{"compound": "CaZrN2", "space_group": "R-3m", "method": "HSE06 + spin-orbit coupling", "undoped carriers of each sign (900 K) [per cm³]": 1.4e+16}
{"compound": "Ba4Hf3TiO12", "space_group": "Amm2", "system": "at 300 K", "method": "r2SCAN meta-GGA", "median free path (heat carriers) [nm]": 14, "median speed (heat carriers) [km/s]": 2.7, "median lifetime (heat carriers) [ps]": 6.3}
{"compound": "Y(SeO₃)F", "space_group": "P2₁/c, monoclinic", "system": "temperature: 600 K", "method": "r2SCAN meta-GGA", "frequency below which heat is carried in 100 nm grains (50%) [cm-1]": 61, "frequency below which heat is carried in 100 nm grains (90%) [cm-1]": 325}
{"compound": "Ni₃Se₄O₁₀Cl₂", "space_group": "C2/m, monoclinic", "method": "r²SCAN+U", "vibrational free energy (50 K) [meV/atom]": 61, "vibrational free energy (100 K) [meV/atom]": 59, "vibrational free energy (200 K) [meV/atom]": 47, "vibrational free energy (298 K) [meV/atom]": 27, "vibrational free energy (600 K) [meV/atom]": -72, "vibrational free energy (1000 K) [meV/atom]": -258}
{"compound": "Y₄Sb₃", "space_group": "I4̄3d, cubic", "method": "r²SCAN+rVV10", "vibrational free energy (50 K) [meV/atom]": 22, "vibrational free energy (100 K) [meV/atom]": 16, "vibrational free energy (200 K) [meV/atom]": -9, "vibrational free energy (298 K) [meV/atom]": -46, "vibrational free energy (600 K) [meV/atom]": -202, "vibrational free energy (1000 K) [meV/atom]": -470}
{"compound": "ZnRuSbO₆", "space_group": "P4₂nm, tetragonal", "method": "r²SCAN and HSE06", "highest polar longitudinal frequency [cm-1]": 792}
{"compound": "PrRhC₂", "space_group": "Amm2, orthorhombic", "method": "r2SCAN meta-GGA", "nearest neighbours (C–C) [Å]": 1.34, "nearest neighbours (Rh–C) [Å]": 2.10, "nearest neighbours (Pr–C) [Å]": 2.81}
{"compound": "Ca₃GaN₃", "space_group": "P6₃/m, hexagonal", "method": "HSE06 hybrid DFT", "electronic permittivity": 5.29, "refractive index": 2.30, "birefringence": 0.276, "reflectance below the gap": 0.155, "electronic polarisability [Å³ per formula unit]": 15.7}
{"compound": "rock-salt TiN", "space_group": "Fm-3m", "method": "r2SCAN meta-GGA", "electron phonon coupling lambda": 0.75, "three lowest branches share of lambda [%]": 77, "superconducting temperature [K]": 12, "superconducting temperature anisotropic [K]": 12, "superconducting temperature by McMillan's formula [K]": 12, "superconducting temperature by Allen and Dynes formula [K]": 13, "lab value": "superconducting temperature = 5.49 K"}
{"compound": "MgSO₄", "space_group": "Pnma, orthorhombic", "system": "temperature: 300 K", "method": "r2SCAN meta-GGA", "frequency below which heat is carried in 100 nm grains (50%) [cm-1]": 86, "frequency below which heat is carried in 100 nm grains (90%) [cm-1]": 213}
{"compound": "quartz (SiO₂)", "space_group": "P3₂21, trigonal", "system": "electrons as charge carriers", "method": "r²SCAN + spin-orbit coupling", "highest power factor over relaxation time (300 K) [×10¹⁰ W/(m K² s)]": 3.0, "highest power factor over relaxation time (600 K) [×10¹⁰ W/(m K² s)]": 8.2, "highest power factor over relaxation time (900 K) [×10¹⁰ W/(m K² s)]": 15}
{"compound": "CoZr₆Cl₁₅", "space_group": "Im3̄m, cubic", "method": "r2SCAN meta-GGA", "highest polar longitudinal frequency [cm-1]": 345}
{"compound": "SeO₂", "space_group": "P2₁2₁2₁, orthorhombic", "method": "r²SCAN+rVV10 and r²SCAN", "electron Frohlich coupling": 3.59, "electron polaron binding [meV]": 201, "electron polaron mass [m_e]": 4.5, "mean longitudinal polar phonon [meV]": 54}
{"compound": "Sr4PtO6", "space_group": "R-3c", "system": "electrons", "method": "r²SCAN + spin-orbit coupling", "Seebeck coefficient at 900 K (doping 1e+18 per cm³) [μV/K]": -833, "Seebeck coefficient at 900 K (doping 1e+19 per cm³) [μV/K]": -634, "Seebeck coefficient at 900 K (doping 1e+20 per cm³) [μV/K]": -436, "Seebeck coefficient at 900 K (doping 1e+21 per cm³) [μV/K]": -236}
{"compound": "LaAgTa₂O₇", "space_group": "I4̄m2, tetragonal", "method": "r2SCAN meta-GGA", "refractive indices for light polarised (across c)": 2.075, "refractive indices for light polarised (along c)": 2.103}
{"compound": "Nd₃Si₂O₈Cl", "space_group": "Pnma, orthorhombic", "system": "temperature: 300 K", "method": "r2SCAN meta-GGA", "median free path (heat carriers) [nm]": 38, "median speed (heat carriers) [km/s]": 2.9, "median lifetime (heat carriers) [ps]": 11}